Simulation summary

formula, method, remark, activation barrier relative to the adsorbed reactant [eV]
Al(CH3)3F* → Al(CH3)2F* + CH3* on Pt(111), r2SCAN+rVV10//rev-vdW-DF2, the same calculation in rev-vdW-DF2 missed its lab check; a bond is so stretched that an adsorbate may be little more than its pieces, 0.16
reaction C2H6* → 2 CH3* on Al/Cu-terminated η2-CuAl(001) (axes b < c < a), RPBE//rev-vdW-DF2, "the reactant is unbound in this method, so this means little", 2.28